Within r2SCAN, Sr2PbNbO6 (P21/c) (wavelength: 633, thickness: 10) is found to have a redness a* of -13, a yellowness b* of 0.0, a chroma C* of 13, a share of sunlight that a flat surface absorbs of 76 %, a transmittance of daylight through a film 10 nm thick of 73 % and a width of the hyperbolic range of photon energy of 0.00 eV.
AlRh3Zn2 (Cmmm) was studied in r2SCAN, where its resistivity at 300 K of a square wire 8 nm wide in r2SCAN, with any correction for spin-orbit coupling equals 15.8 μΩ cm, its Drude lifetime of the electrons at 300 K in r2SCAN, with any correction for spin-orbit coupling equals 31.2 fs, its phonon-limited resistivity at 77 K by Ziman's formula equals 0.62 μΩ cm, its plasma energy in r2SCAN, with any correction for spin-orbit coupling equals 6.16 eV, its ratio of the highest to the lowest resistivity by direction in r2SCAN, with any correction for spin-orbit coupling equals 1.11 and its phonon-limited resistivity at 300 K along the best direction in r2SCAN, with any correction for spin-orbit coupling equals 3.88 μΩ cm.
Within r2SCAN, O6Y3Zr (R-3) is found to have a volume of 14 Å³ per atom.
Within r²SCAN+rVV10, from the optical spectrum, Cu3Ge4HgLi8 (P-43m) is found to have a plasma energy of the free electrons of 5.77 eV.
Bi2FeGaO6 (R3) was studied in r²SCAN+U, where its largest longitudinal piezoelectric stress coefficient equals 5.23 C/m², its largest longitudinal piezoelectric strain coefficient equals 143.1 pC/N, its largest piezoelectric shear coefficient equals 280.9 pC/N, its hydrostatic piezoelectric coefficient equals 28.8 pC/N, its least principal strain coefficient in a field along the polar axis equals 5.5 pC/N and its largest transverse coefficient e31,f of a clamped film equals 7.89 C/m².
Within HSE06, rocksalt LaP (Fm-3m) is found to have a theoretical band gap of 0.1 eV.
Within r2SCAN, N4Sr (Pnma) is found to have a shear modulus of 30 GPa and a Young's modulus of 76 GPa.
InNaTe2 (I4/mcm) was studied in r²SCAN, of the electrons alone, at long wavelengths, where its birefringence equals 0.489 and its refractive index equals 2.862.
Within r2SCAN, AsMgNTh (P3m1) is found to have a density of 6.93 g/cm³, an energy above competing phases of 109 meV/atom and a cohesive energy of 5.21 eV/atom.
GeMg2N4Sn (Pmn2_1) was studied in a fit to the RPA's screening (on r²SCAN's bands), where its inverse range of the screening equals 1.34 Å⁻¹.
As2MgZn2 (I4_1/acd) (temperature: 300) was studied in Boltzmann equation in PET-MAD, on a structure that the potential relaxed and DFT didn't, where its mean width of the phonons, as a share of their frequency, at 300 K by the Boltzmann equation in a learned potential equals 8.67 %.
Within r2SCAN, BCPSi (P3m1) is found to have a shear modulus of 172 GPa and a Young's modulus of 397 GPa.
AgMg2S4Sc (P2/m) was studied in r2SCAN, where its volume equals 18 Å³ per atom.
Within r2SCAN, Ca2Cu3Zn14 (R-3m) is found to have a shear modulus of 48 GPa and a Young's modulus of 123 GPa.
Within r²SCAN, with independent particles, AgIn4Rh5 (P4/m) is found to have a film's extinction coefficient k at 193 nm of 1.56, a film's refractive index n at 193 nm of 2.28 and a thickness for an optical density of 3 at 193 nm of 67 nm.
Within r2SCAN, a (3 1 -2) slab of S5Zr4 (C2/m) is found to have a work function of 3.5 eV.
In3La4 (R-3) (wavelength: 350, thickness: 10) was studied in PBEsol, where its least plasma energy over polarisations equals 1.56 eV, its ratio of the second-greatest to the greatest of the three principal plasma energies equals 0.83, its reflectance at 350 nm equals 48 %, its plasmonic quality −ε1/ε2 at 350 nm equals 0.40, its lightness L* equals 84 and its redness a* equals 0.00.
S3ScSn (C2/m) was studied in r2SCAN, where its electron mass in the lightest direction equals 0.41 mₑ, its electron mass in the heaviest direction equals 2.14 mₑ, its electrons' distance to the next band at their edge equals 1.55 eV, its electrons' least distance to the next band, among the states near their edge equals 1.40 eV, its distance from the electrons' edge to the other spin's equals 0.00 eV and its hole mass in the lightest direction equals 0.39 mₑ.
The (0001) surface of Ti3Co2Cu2Sb4 (R-3m) was studied in r2SCAN, where its work function equals 3.7 eV.
Within HSE06, Ge2O6Pd (Pbcn) is found to have a formation energy of -1.2 eV per atom.
MnGe2O6 (P42/mnm) was studied in HSE06 (remark: the magnetic order is undecided), where its largest atomic moment equals 2.59 μB, its magnetisation equals 0.00 T and its lead of parallel spins over the best other order equals 0.0 meV per magnetic atom.
Hf4S (P2/c) was studied in isotropic Eliashberg theory in r²SCAN, where its superconducting temperature by isotropic Eliashberg theory in r2SCAN equals 0.9 K.
Within B3LYP, AlBLiMgNaTe5 (C222_1) (remark: without LO-TO splitting) is found to have a highest zone-center phonon of 509 cm⁻¹.
Within r2SCAN, a (01-13) slab of AlGeP (P3m1) (remark: may be polar) is found to have a surface energy of 1.1 J/m².
CuO4VZn (C222_1) was studied in r²SCAN+U, where its formation energy equals -1.8 eV per atom.
Within r²SCAN+U, Ni2O3 (Fddd) is found to have a magnetic moment of 0.0 μB per atom.
Within r2SCAN, MoSi4W (P4/mmm) is found to have a shear modulus of 202 GPa and a Young's modulus of 468 GPa.
MnS2Zn (I-42d) was studied in r2SCAN, where its shear modulus equals 25 GPa and its Young's modulus equals 67 GPa.
Within Boltzmann equation in r²SCAN, MnSe (P6_3mc) (remark: without scattering by spins) is found to have a ratio of the lattice thermal conductivity in r2SCAN at 300 K in the best direction to that in the worst of 1.2, a lattice thermal conductivity in r2SCAN at 300 K in the worst direction of 8.87 W/(m K) and a mean lattice thermal conductivity at 300 K by the Boltzmann equation in r2SCAN of 9.34 W/(m K).
Li6Mg3CrGe2O12 (P1) was studied in r²SCAN+U, where its bulk modulus equals 85 GPa.
AgBaP3 (P2_12_12_1) was studied in r2SCAN, where its bulk modulus equals 48 GPa.
Within r²SCAN, intrinsic part, bands filled at 300 K, HLiPt (P-6m2) is found to have a spin Hall conductivity in r2SCAN with the spin along its own flow of 426 ħ/e S/cm and a spin Hall conductivity in r2SCAN of 151 ħ/e S/cm.